Simulation summary

DFT-PBEsol predicts that BaGeNi(010) surface [Pnma] (4.2 Å film) has an ionisation energy of 2.5 eV.
DFT-r2SCAN predicts that a Si dopant on an In site (next to 1 As and 5 Sb) in As3In7Sb4 [C2/m] (1 in 21) has a DOS near EF (about ±0.4 eV) of 0.468 states/eV per atom.
DFT-r2SCAN predicts that Ca3Pd [Pnma] has a DOS near EF (about ±0.4 eV) of 0.635 states/eV per atom.
DFT-PBEsol predicts that S substituting for O in HfZr3O [R-3m] (1 in 7) has a DOS near EF (about ±0.4 eV) of 0.807 states/eV per atom.
SevenNet-0 (machine-learned potential) predicts that a neutral B interstitial in Au3Cu13 [Amm2] (32-atom cell, Au-rich) has a formation enthalpy of 1.2 eV.
DFT-r2SCAN gives Cl2FrI(11-20) surface [R-3m] (9.5 Å film) a surface energy σ of 0.1 J m-2.
DFT-PBEsol gives FeGaMn2(110) surface [F-43m] (6.0 Å film) (remark: doubtful: the cells may be in different spin or electronic states, so their differences needn't come from the stated change) a surface energy σ of 2.3 J m-2.
DFT (LDA) gives CoFeNi3 [P3m1] (remark: doubtful: it includes the strain energy of another functional's geometry) a formation enthalpy of 0.0 eV atom⁻¹.
PET-MAD-S 1.6 (machine-learned potential) gives a neutral Ba vacancy defect in BaInZn [C2/m] (24-atom cell, from the pure elements) a formation enthalpy of 2.2 eV.
PET-OMat-S (machine-learned potential) gives Zr6IrTeSe [P-62c] a formation enthalpy of -0.7 eV atom⁻¹.
DFT (LDA) gives a thin film exposing the (100) face of GeNi3 (about 9 Å thick, with Pd for the outermost Ni) a DOS near EF (about ±0.2 eV) of 0.618 states/eV per atom.
DFT-r2SCAN gives the (100) surface of PtPd8Zn2 [C2/m] (6.7 Å film) a surface energy σ of 1.8 J m-2.
DFT-PBEsol predicts that PSbSnSr2 [P21/m] has a mean atomic volume of 32 Å3/atom.
DFT-PBEsol predicts that Au2SrZn2(100) surface [I4/mmm] (4.2 Å film) has a DOS near EF (about ±0.2 eV) of 0.407 states/eV per atom.
TASK predicts that HfO12Sc6Zr [Pm] has a DOS near EF (about ±0.4 eV) of 0.092 states/eV per atom.
SOGGA predicts that a thin film exposing the (001) face of InTi (about 10 Å thick ({10-10} on the underlying hexagonal axes)) (remark: doubtful: the cells may be in different spin or electronic states, so their differences needn't come from the stated change) has an E_vac − EF of 4.7 eV.
MVS predicts that NiV(100) surface [P4/nmm] (8.8 Å film) has a DOS near EF (about ±0.2 eV) of 1.218 states/eV per atom.
HISS predicts that a neutral Hf vacancy (next to 3 S and 3 Se) in Hf3Ta2S5Se5 [P3m1] (45-atom cell) has a DOS near EF (about ±0.4 eV) of 0.262 states/eV per atom.
DFT-r2SCAN gives an Y dopant on a Zr site in AgF11FeZr2 [C2/m] (1 in 4) a M_tot per cell of 9 μ_B and a largest local spin magnetic moment μ_spin of 3.953 μ_B.
DFT-r2SCAN predicts that AuPdV(110) surface [I4mm] (3.9 Å film) (remark: doubtful) has an E_vac − EF of 4.6 eV.
vdW-DF3-opt2 gives the (10-10) surface of rhombohedral BaBiO3 [R-3] (7.1 Å film) an electron affinity (EA) of 4.2 eV.
PET-OMat-S (machine-learned potential) predicts that FePt4Ni3 [I4/mmm] has a formation enthalpy of -0.2 eV atom⁻¹.
optPBE-vdW gives Fe6Ga4Ge3Si5 [Amm2] (remark: doubtful: it includes the strain energy of another functional's geometry) a mixing enthalpy with respect to Cmcm Fe3Ga2Si4 and Cmcm Fe3Ga2Ge4 of 15.40 meV/atom.
DFT-r2SCAN gives a sheet of PbI2 [P3m1] (4 layers) an electron affinity (EA) of 3.7 eV.